amorphous Ga-Zn-O with Ga:Zn = 5:1, O atom (bonded to 1 Ga and 2 Zn; 3.26 Å from the defect) at an O vacancy with one H 2.4 Å away (charge -1; as H on metal; the missing O was bonded to 2 Ga and 1 Zn; the metals nearest to the vacant site are Ga at 1.5 Å, Zn at 1.7 Å, Ga at 2.1 Å, Ga at 2.6 Å and Ga at 2.9 Å); r²SCAN (remark: such values missed their lab check; a learned potential made the glass; metals trap two of the electrons); ¹⁷O QCC (C_Q) 5.02 MHz; quadrupolar asymmetry parameter η$_Q$ 0.50
amorphous In-Zn-O with In:Zn = 2:1, O atom (bonded to 3 In and 1 Zn at 2.03 to 2.34 Å), pristine, quenched model 8; HSE06 on r2SCAN geometries (remark: such values missed their lab check; a learned potential made the glass); ¹⁷O QCC (C_Q) 3.21 MHz
amorphous In-Zn-O with In:Zn = 1:3, O atom (of a hydroxyl; neighbours Zn at 1.99 Å (which has 4 O), Zn at 1.99 Å (3 O), Zn at 2.25 Å (4 O); H at 0.993 Å; 0.99 Å from the defect) at an O vacancy holding two H (charge +2; as one H on metal and a hydroxyl; the missing O was bonded to 4 Zn; nearest metals Zn at 1.9 Å, Zn at 1.9 Å, Zn at 2.1 Å, Zn at 3.2 Å and Zn at 3.4 Å); r²SCAN (remark: such values missed their lab check; a learned potential made the glass; the sign means little, as η is near 1); ¹⁷O QCC (C_Q) -4.48 MHz; quadrupolar asymmetry parameter η$_Q$ 0.92
amorphous multicomponent oxide with In, Ga and Zn cations in a mole ratio of 1:4:1, O atom (bonded to 1 In and 2 Ga; 3.74 Å from the defect) at an O vacancy (charge +2; the missing O was bonded to 3 Ga; nearest metals Ga at 2.4 Å, Ga at 2.7 Å, Ga at 2.9 Å, Ga at 3.3 Å and Ga at 3.5 Å); LAK on r2SCAN geometries (remark: such values missed their lab check; a learned potential made the glass); ¹⁷O QCC (C_Q) 4.47 MHz
amorphous Ga-Zn oxide (Ga:Zn = 2:1), O atom (bonded to 2 Ga and 1 Zn at 1.82 to 1.97 Å) (the higher in coupling of 2 such), defect-free, quenched sample 8; HSE06 on r2SCAN geometries (remark: such values missed their lab check; a learned potential made the glass); ¹⁷O QCC (C_Q) 6.14 MHz
amorphous Ga-Zn oxide (Ga:Zn = 1:1), O atom (bonded to 1 Ga and 2 Zn; 3.33 Å from the defect) at an O vacancy holding two H (charge 0; as two H on metals; the missing O was bonded to 2 Ga and 1 Zn; nearest metals Ga at 1.8 Å, Ga at 1.9 Å, Zn at 2.4 Å, Zn at 2.6 Å and Ga at 3.4 Å); HSE06 on r2SCAN geometries (remark: such values missed their lab check; a learned potential made the glass; includes a lasting rearrangement of the glass); ¹⁷O QCC (C_Q) 5.35 MHz
amorphous multicomponent oxide with In, Ga and Zn cations in a mole ratio of 2:3:1, O atom (bonded to 3 Ga at 1.85 to 2.02 Å), pristine, quenched model 8; HSE06 on r2SCAN geometries (remark: such values missed their lab check; a learned potential made the glass); ¹⁷O QCC (C_Q) 3.50 MHz
amorphous In-Ga-Zn oxide (In:Ga:Zn = 3:1:1), O atom (neighbours In at 2.12 Å (which has 4 O), In at 2.13 Å (4 O), In at 2.28 Å (6 O), In at 2.40 Å (6 O); 2.31 Å from the defect) at an O vacancy (charge +2; the missing O was bonded to 2 In and 2 Zn; nearest metals Zn at 2.1 Å, In at 2.2 Å, In at 2.4 Å, Zn at 3.1 Å and In at 3.8 Å); HSE06 on r2SCAN geometries (remark: such values missed their lab check; a learned potential made the glass); ¹⁷O QCC (C_Q) 2.83 MHz; quadrupolar asymmetry parameter η$_Q$ 0.20
amorphous In-Ga-O with In:Ga = 3:1, O atom (bonded to 2 In and 1 Ga; 2.92 Å from the defect) at an O vacancy (charge 0; the missing O was bonded to 4 In; nearest metals In at 1.8 Å, In at 2.0 Å, In at 2.4 Å, In at 2.6 Å and In at 3.3 Å); r²SCAN (remark: such values missed their lab check; a learned potential made the glass; it may ionize in a larger cell); ¹⁷O QCC (C_Q) 4.23 MHz; quadrupolar asymmetry parameter η$_Q$ 0.76
amorphous multicomponent oxide with In, Ga and Zn cations in a mole ratio of 1:3:6, O atom (neighbours Zn at 1.92 Å (which has 3 O), Zn at 1.96 Å (4 O), Zn at 2.03 Å (3 O), In at 2.35 Å (5 O); 2.66 Å from the defect) at an O vacancy (charge 0; the missing O was bonded to 1 Ga and 3 Zn; nearest metals Zn at 1.4 Å, Ga at 1.6 Å, Zn at 2.4 Å, Zn at 2.6 Å and Zn at 3.3 Å); r²SCAN (remark: such values missed their lab check; a learned potential made the glass; includes a lasting rearrangement of the glass); ¹⁷O QCC (C_Q) -4.10 MHz; quadrupolar asymmetry parameter η$_Q$ 0.12
amorphous In-Zn-O with In:Zn = 1:5, O atom (bonded to 4 Zn; 3.63 Å from the defect) at an O vacancy (charge +2; the missing O was bonded to 4 Zn; nearest metals Zn at 2.0 Å, Zn at 2.1 Å, Zn at 2.3 Å, Zn at 2.5 Å and Zn at 3.3 Å); HSE06 on r2SCAN geometries (remark: such values missed their lab check; a learned potential made the glass; includes a lasting rearrangement of the glass); ¹⁷O QCC (C_Q) -2.68 MHz
amorphous Ga-Zn oxide (Ga:Zn = 1:2), O atom (bonded to 1 Ga and 3 Zn; 2.94 Å from the defect) at an O vacancy holding one H (charge +1; as H on metal; the missing O was bonded to 1 Ga and 3 Zn; nearest metals Ga at 1.8 Å, Zn at 2.3 Å, Zn at 2.4 Å, Zn at 2.5 Å and Zn at 3.6 Å); LAK on r2SCAN geometries (remark: such values missed their lab check; a learned potential made the glass; the sign means little, as η is near 1); ¹⁷O QCC (C_Q) -1.44 MHz
amorphous In-Ga-O with In:Ga = 1:2, O atom (bonded to 1 In and 2 Ga; 3.05 Å from the defect) at an O vacancy holding one H (charge +1; as H on metal; the missing O was bonded to 2 In and 1 Ga; nearest metals Ga at 1.9 Å, In at 2.7 Å, Ga at 3.0 Å, Ga at 3.2 Å and In at 3.2 Å); r²SCAN (remark: such values missed their lab check; a learned potential made the glass); ¹⁷O QCC (C_Q) 4.03 MHz; quadrupolar asymmetry parameter η$_Q$ 0.37
a-Ga$_2$O$_3$, O atom (bonded to 3 Ga; 3.98 Å from the defect) at interstitial H (charge -1; as H on metal; nearest metals Ga at 1.5 Å, Ga at 2.4 Å, Ga at 3.1 Å, Ga at 3.2 Å and Ga at 3.3 Å); r²SCAN (remark: such values missed their lab check; a learned potential made the glass; usually not the lowest form at this charge); ¹⁷O QCC (C_Q) 5.56 MHz; quadrupolar asymmetry parameter η$_Q$ 0.48
amorphous multicomponent oxide with In, Ga and Zn cations in a mole ratio of 2:1:3, O atom (bonded to 1 In, 1 Ga and 2 Zn; 2.76 Å from the defect) at an O vacancy holding one H (charge -1; as H on metal; the missing O was bonded to 2 In, 1 Ga and 1 Zn; nearest metals In at 2.0 Å, In at 2.2 Å, Zn at 2.5 Å, Ga at 3.0 Å and Zn at 3.1 Å); HSE06 on r2SCAN geometries (remark: such values missed their lab check; a learned potential made the glass; metals trap two of the electrons, and in HSE06 such forms are almost never as stable as charge +1; the sign means little, as η is near 1); ¹⁷O QCC (C_Q) 2.18 MHz
amorphous Ga-Zn-O with Ga:Zn = 1:5, O atom (bonded to 4 Zn; 3.61 Å from the defect) at interstitial H (charge -1; as a hydroxyl; nearest metals Zn at 2.4 Å, Zn at 2.6 Å, Zn at 2.7 Å, Zn at 2.7 Å and Zn at 2.7 Å); HSE06 on r2SCAN geometries (remark: such values missed their lab check; a learned potential made the glass; metals trap two of the electrons, and in HSE06 such forms are almost never as stable as charge +1; includes a lasting rearrangement of the glass); ¹⁷O QCC (C_Q) 2.00 MHz
amorphous multicomponent oxide with In, Ga and Zn cations in a mole ratio of 10:1:1, O atom (bonded to 2 In and 1 Zn; 2.82 Å from the defect) at an O vacancy with one H 3.3 Å away (charge -1; as H on metal; the missing O was bonded to 2 Ga and 1 Zn; the metals nearest to the vacant site are Ga at 1.6 Å, In at 2.0 Å, Ga at 2.2 Å, Zn at 3.3 Å and In at 3.7 Å); r²SCAN (remark: such values missed their lab check; a learned potential made the glass; it may ionize in a larger cell; metals trap two of the electrons, and in HSE06 such forms are almost never as stable as charge +1; includes a lasting rearrangement of the glass); ¹⁷O QCC (C_Q) -3.37 MHz; quadrupolar asymmetry parameter η$_Q$ 0.68
amorphous multicomponent oxide with In, Ga and Zn cations in a mole ratio of 1:2:1, O atom (bonded to 3 Ga and 1 Zn; 3.02 Å from the defect) at interstitial H (charge -1; as H on metal; nearest metals Ga at 1.6 Å, Zn at 2.1 Å, In at 2.8 Å, Zn at 3.0 Å and Zn at 3.2 Å); HSE06 on r2SCAN geometries (remark: such values missed their lab check; a learned potential made the glass; usually not the lowest form at this charge); ¹⁷O QCC (C_Q) 3.94 MHz
amorphous In-Ga-O with In:Ga = 1:1, O atom (bonded to 3 In and 1 Ga; 2.65 Å from the defect) at an O vacancy (charge 0; the missing O was bonded to 3 In and 1 Ga; nearest metals In at 1.7 Å, Ga at 1.8 Å, In at 2.2 Å, In at 2.6 Å and Ga at 3.0 Å); r²SCAN (remark: such values missed their lab check; a learned potential made the glass); ¹⁷O QCC (C_Q) 2.33 MHz; quadrupolar asymmetry parameter η$_Q$ 0.84
amorphous In-Ga oxide (In:Ga = 2:1), O atom (bonded to 3 In and 1 Ga; 3.77 Å from the defect) at an O vacancy (charge 0; the missing O was bonded to 3 In and 1 Ga; nearest metals In at 2.0 Å, In at 2.1 Å, In at 2.1 Å, Ga at 2.3 Å and Ga at 4.0 Å); r²SCAN (remark: such values missed their lab check; a learned potential made the glass; it may ionize in a larger cell); ¹⁷O QCC (C_Q) 2.72 MHz; quadrupolar asymmetry parameter η$_Q$ 0.69
amorphous multicomponent oxide with In, Ga and Zn cations in a mole ratio of 3:1:2, O atom (bonded to 2 In and 2 Zn; 3.29 Å from the defect) at an O vacancy (charge 0; the missing O was bonded to 3 In and 1 Ga; nearest metals In at 1.9 Å, In at 2.1 Å, In at 2.3 Å, Ga at 2.9 Å and Zn at 3.3 Å); HSE06 on r2SCAN geometries (remark: such values missed their lab check; a learned potential made the glass); ¹⁷O QCC (C_Q) 2.68 MHz
amorphous multicomponent oxide with In, Ga and Zn cations in a mole ratio of 1:3:2, O atom (bonded to 2 Ga and 1 Zn; 3.86 Å from the defect) at an O vacancy with one H 2.5 Å away (charge -1; as H on metal; the missing O was bonded to 2 In, 1 Ga and 1 Zn; the metals nearest to the vacant site are In at 1.8 Å, In at 1.9 Å, Ga at 2.3 Å, Zn at 2.5 Å and Zn at 3.7 Å); LAK on r2SCAN geometries (remark: such values missed their lab check; a learned potential made the glass; metals trap two of the electrons, and in HSE06 such forms are almost never as stable as charge +1); ¹⁷O QCC (C_Q) -2.63 MHz
amorphous InGaZnO4 (cooled at 3 K/ps), O atom (bonded to 1 In, 1 Ga and 2 Zn at 1.85 to 2.23 Å), defect-free, quenched sample 6; r²SCAN (remark: such values missed their lab check; a learned potential made the glass); ¹⁷O QCC (C_Q) -2.26 MHz; quadrupolar asymmetry parameter η$_Q$ 0.80
amorphous In-Zn-O with In:Zn = 1:1, O atom (bonded to 3 In; 3.24 Å from the defect) at an O vacancy (charge 0; the missing O was bonded to 4 In; nearest metals In at 1.4 Å, In at 2.0 Å, In at 2.4 Å, In at 2.5 Å and Zn at 3.3 Å); HSE06 on r2SCAN geometries (remark: such values missed their lab check; a learned potential made the glass); ¹⁷O QCC (C_Q) 4.29 MHz